Calculated properties

We ran r2SCAN+D3(BJ) on BiSbSTe2 in Cm and found that its shortest Te nearest-neighbour distance is 2.920 Å and its distance from Te to its farthest first-shell neighbor is 3.183 Å.
When Ni4TeS3 in Pm is calculated with r2SCAN+rVV10, the shortest Te nearest-neighbour distance is 2.444 Å and the distance from Te to its farthest first-shell neighbor is 2.597 Å.
We ran r2SCAN+rVV10 on Sn2PbGeSe2Te2 in Pm and found that its shortest Te nearest-neighbour distance is 2.716 Å and its distance from Te to its farthest first-shell neighbor is 3.664 Å.
When Cd4Hg2S3TeSe2 in Cm is calculated with r²SCAN, the shortest Te nearest-neighbour distance is 2.776 Å and the distance from Te to its farthest first-shell neighbor is 2.811 Å.